NiPtO3 (R-3) by r²SCAN → atomic volume 10.5 A^3/atom